First-principles data

formula	case	functional	remark	shortest bond length O-Hf [Å]	longest bond length O-Hf [Å]
F-terminated m-HfO2(-111) (18.3 F nm⁻²)	surface O atom (bonded to 3 Hf; 3.2 Å below the adsorbate-free surface's top heavy atom; one of 2 alike) beside intact adsorbed Hf(NEtMe)4, surface coverage 0.76 nm⁻²	r2SCAN+rVV10	the surface is metastable, as it has a lower form; a bond of the surface opens	2.01	2.10